First-principles data

HSE predicts that the As-B pair (As_N–B_Ga) in GaN (gallium(III) nitride) (charge +1, spin 1/2, about Cs symmetry, nucleus: Ga with 3 N at 1.92 to 1.93 Å and 1 As at 2.31 Å, 2.31 Å from the atom with the most spin, mean of 2 alike) (remark: the isotropic part lacks core polarization) has a gallium-69 hyperfine parameter along the principal axis of weakest coupling of -25.4 MHz, a gallium-69 hyperfine parameter along the principal axis of second-strongest coupling of -38.9 MHz and a ⁶⁹Ga A-tensor eigenvalue of largest magnitude of -40.2 MHz.

HSE predicts that Li on Ga's site in beta-Ga2O3 in C2/m (charge +1, spin 3/2, on the Ga site with 4 O at a mean 1.84 Å, about Cs symmetry, nucleus: Ga with 6 O at 1.93 to 2.06 Å, 4.39 Å from the atom with the most spin, mean of 2 alike) (remark: the ground state is unsure; the isotropic part lacks core polarization) has a gallium-69 hyperfine parameter along the principal axis of weakest coupling of -18.7 MHz, a gallium-69 hyperfine parameter along the principal axis of second-strongest coupling of -19.1 MHz and a ⁶⁹Ga A-tensor eigenvalue of largest magnitude of -19.5 MHz.

HSE predicts that the B-vacancy pair (B_Ga–V_Ga) in GaAs (gallium(III) arsenide) (charge 0, spin 3/2, about Cs symmetry, nucleus: Ga with 4 As at 2.44 to 2.49 Å, 2.49 Å from the atom with the most spin, mean of 2 alike) (remark: the ground state is unsure; the isotropic part lacks core polarization) has a gallium-69 hyperfine parameter along the principal axis of weakest coupling of -14.5 MHz, a gallium-69 hyperfine parameter along the principal axis of second-strongest coupling of -18.9 MHz and a ⁶⁹Ga A-tensor eigenvalue of largest magnitude of -20.0 MHz.

HSE gives Hf on Ga's site in zinc-blende GaP in F-43m (charge 0, spin 1/2, about D2 symmetry, nucleus: Ga with 4 P at 2.35 to 2.36 Å, 3.9 Å from the atom with the most spin, mean of 4 alike, the higher in isotropic coupling's size of 2 such) (remark: the isotropic part lacks core polarization) a gallium-69 hyperfine parameter along the principal axis of weakest coupling of 97.4 MHz, a gallium-69 hyperfine parameter along the principal axis of second-strongest coupling of 97.5 MHz and a ⁶⁹Ga A-tensor eigenvalue of largest magnitude of 103 MHz.